Calculated properties

When the reaction chain-C6* → CCCCC* + C* on Si-terminated PtSi(011) (axes b < a < c) (chain-C6: a chain of bare carbon atoms) is calculated with RPBE//rev-vdW-DF2 (remark: not checked against measurements), the reaction energy (each species adsorbed separately) is 1.93 eV.

We ran r2SCAN ΔSCF on a Ga atom (neighbours O at 1.79, 1.81, 1.87 and 2.11 Å; nearest metal Ga at 3.13 Å; 3.92 Å from the defect) at an O vacancy (charge +2; the missing O was bonded to 3 Ga; nearest metals Ga at 1.9 Å, Ga at 1.9 Å, Ga at 2.4 Å, Zn at 2.7 Å and Zn at 3.1 Å) in a-InGaZnO (In:Ga:Zn = 1:3:2) (remark: not checked against measurements; a learned potential made the glass; without the cell's charged background, about 0.2 eV higher per unit of positive charge) and found that its core-level Ga 2p binding-energy shift (relative to its element's mean in the defect-free film) is 0.69 eV.

When substitutional silver on an titanium site in a-Ti$_{42}$Si$_8$N$_{50}$ (site average) is calculated with RPBE on r2SCAN geometries (remark: not checked against measurements; a learned potential made the glass; some hops differ from the host atom's; sites were chosen for an easy hop of the host's atom), the binding energy to a neighbouring Ti vacancy (positive if they attract) is -0.02 eV.

When polar orthorhombic (Pca21) Hf$_{0.5}$Zr$_{0.5}$O$_2$ with Ce on 12.5% of the cation sites ((001) film, -2% biaxial strain, Hf$_{14}$Zr$_{14}$Ce$_4$O$_{64}$ SQS cell, single domain, axis 1 = long axis, axis 3 ∥ P (fluorite reference)) is calculated with DFT (PBEsol) (remark: not checked against measurements), the elastic constant C11 is 409 GPa, the elastic constant C22 is 385 GPa, the elastic constant C33 is 406 GPa, the elastic constant C23 is 154 GPa, the elastic constant C13 is 147 GPa and the elastic constant C12 is 188 GPa.

When a Si vacancy defect in pentamolybdenum trisilicide (Mo$_5$Si$_3$) (I4/mcm) (site symmetry 422, multiplicity 4) is calculated with r2SCAN + dilute-defect thermodynamics with r2SCAN vibrations (remark: this method missed its lab check on diffusion in compounds), the log10 of the equilibrium concentration per lattice site at 400 °C (stoichiometric crystal) is -11.9, the log10 of the equilibrium concentration per lattice site at 400 °C (0.2 at.% excess Mo) is -7.9 and the log10 of the equilibrium concentration per lattice site at 400 °C (0.2 at.% excess Si) is -16.4.

When the gas-phase dissociation LaMeCl2 → LaMeCl + Cl is calculated with CCSD(T)//ωB97X-D3(BJ) (remark: not checked against measurements), the bond dissociation energy at 0 K is 5.26 eV.

When the reaction CH3CH2CH3* → CH3CH2CH2* + H* on Rh(211) is calculated with harmonic transition-state theory on rev-vdW-DF2 (remark: this method missed its lab check on barriers), the log10 of the forward rate constant in s⁻¹ (200 °C) is 9.0, the log10 of the forward rate constant in s⁻¹ (300 °C) is 9.7, the log10 of the forward rate constant in s⁻¹ (400 °C) is 10.2, the log10 of the backward rate constant in s⁻¹ (300 °C, per site at unit coverages) is 6.6 and the log10 of the reaction probability per collision from the gas (300 °C) is -1.6.

We ran rev-vdW-DF2 on AlCl3F adsorbed on IrAl(110) exposing both Al and Ir atoms (remark: some starts fell apart, so it may be short-lived) and found that its net Bader charge on the adsorbate is -0.69 e, its work function change on adsorption (one adsorbate per 1.02 nm²) is 0.20 eV and its highest harmonic wavenumber of the adsorbate is 642 cm-1.